## tetragonal Au<sub>4</sub>Mg<sub>3</sub>Mn (I4/mmm, #139), +2.25% biaxial (001) strain at constant perpendicular cell length
PBEsol results
net magnetic moment: 0.51 μB per atom

## C3H3BrN2O3 (P21/m), +1% biaxial strain in the (100) plane, other dimensions held
HSE06+D3 results
mean distance to the nearest neighbour: 1.270 Å
shortest distance from O to its first shell of neighbours: 1.221 Å
longest distance from O to its first shell of neighbours: 1.440 Å